DFT results

Q: What does r2SCAN+rVV10 with HSE06 band edges give for a film of tetragonal KrF₂(112) on tetragonal SnF₄(001)?
A: The valence band offset ΔE_v (positive if lower in SnF₄) is 1.59 eV and the conduction band offset ΔE_c (positive if lower in SnF₄) is 0.692 eV.